Calculations on Ti substituting Ni at the Σ3 (111)[1$\bar{1}$0] symmetric tilt GB in Fm3̄m fluorite NiSi$_2$ (solute swapped for a Ni atom 0.9 Å from the plane of the boundary, one per 0.88 nm² of boundary area) with r2SCAN meta-GGA (remark: not checked against measurements; a lower, rearranged form isn't counted; the solute relaxes over 1 Å off that site) yield a segregation energy from its most stable form, off the lattice sites beside an empty Ni site, in bulk NiSi2 (negative if bound) of -0.90 eV.